DFT results

## AlCd$_{2}$LiS$_{4}$ [I$\bar{4}$2m, No. 121]
r2SCAN+rVV10+SOC results
average electron effective mass: 0.25 mₑ

## ClFRb [I4/mmm, No. 139]
SevenNet-0 (machine-learned potential) results
Voigt–Reuss–Hill shear modulus: 6.28 GPa
Young's modulus E in the Hill approximation: 16.89 GPa
elastic stiffness constant C$_{11}$: 31.42 GPa
elastic stiffness constant C$_{12}$: 11.01 GPa
elastic stiffness constant C$_{13}$: 10.21 GPa
elastic stiffness constant C$_{33}$: 38.08 GPa

## HI$_{2}$K [I4/mcm, No. 140], ε$_{biax}$ = +1.5% in the (001) plane
GGA-PBEsol results
static k value: 9.4

## O$_{4}$SnTi [I$\bar{4}$m2, No. 119], ε$_{biax}$ = +1.5% in the (001) plane
PET-OMAD-S+D3(BJ) (machine-learned potential) results
strain energy: 3.950 meV/atom
average in-plane stress (σ$_{xx}$ + σ$_{yy}$)/2 (tensile > 0): 3.402 GPa

## SeOF$_{2}$ (selenium oxydifluoride) [P2$_{1}$/m, No. 11], at 2 gigapascals
HSE06+D3 results
length of lattice vector a: 3.971 Å
unit-cell parameter b: 7.111 Å
cell parameter along the c axis: 4.449 Å
ρ$_{calc}$: 3.740 g/cm³
average nearest-neighbor distance: 1.668 Å
smallest first-neighbour distance of fluorine: 1.756 Å

## Pd$_{3}$S$_{3}$Se$_{2}$Te [Cm, No. 8]
rVV10 results
bulk modulus B: 63 GPa

## As$_{2}$CsKMg$_{2}$ [P4mm, No. 99]
vdW-DF2 results
hole effective mass (harmonic mean over directions): 0.656 mₑ

## ClLiNa$_{2}$O [P4/mmm, No. 123]
HSE results
calculated bandgap: 4.59 eV

## AuNiPb$_{2}$ [P$\bar{3}$m1, No. 164], ε$_{biax}$ = -1.2% in the (10$\bar{1}$0) plane
HSE results
remark: without LO-TO splitting
highest-frequency Γ mode without LO–TO splitting: 210 cm⁻¹

## Al$_{2}$InN$_{4}$Sc [P2/m, No. 10], +2% biaxial strain parallel to (001), zero out-of-plane strain
HSE06+BSE results
refractive index at 589 nm including excitonic effects: 2.715

## BeCd$_{4}$SeTe$_{4}$ [Imm2, No. 44]
HSE results
ΔH$_{f}$: -0.56 eV atom⁻¹

## Be$_{4}$CdSSe$_{4}$ [I$\bar{4}$m2, No. 119]
GGA-PBEsol results
remark: without LO-TO splitting
highest-frequency Γ mode without LO–TO splitting: 586 cm⁻¹

## CdNiOS [P4/nmm, No. 129]
GGA-PBEsol results
bulk modulus B: 90 GPa

## ordered Si$_{0.5}$Ge$_{0.5}$ [P6$_{3}$mc, No. 186]
LDA results
calculated bandgap: 0.41 eV
measured: Si0.5Ge0.5 (alloy, amorphous): optical gap 1.45 eV (film, hydrogenated a-Si,Ge:H, about 50 at.% Ge, glow discharge, Tauc plot)

## K2NiF4-type C2S [I4/mmm, No. 139]
r2SCAN+D3(BJ) results
calculated bandgap: 4.90 eV

## Mg$_{2}$NiSc$_{2}$ [I4/mmm, No. 139], ε$_{biax}$ = +1% in the (001) plane
r²SCAN results
calculated bandgap: 0.00 eV